Simulation summary

1. SiH2I2* → SiHI2* + H* step on Co/Si-terminated CoSi(100) carrying 0.6 preadsorbed 1,4-diisopropyl-1,4-diazabutadiene (iPr-dad) ligands per nm², 1.56 nm² cell, iPr-dad: 1,4-diisopropyl-1,4-diazabutadiene: harmonic transition-state theory on optB88-vdW//rev-vdW-DF2 (remark: the same calculation in rev-vdW-DF2 missed its lab check on clean surfaces' barriers; an adsorbed state may be short-lived) log10 of the backward rate constant in site⁻¹ s⁻¹ at 300 °C and unit coverages 7.4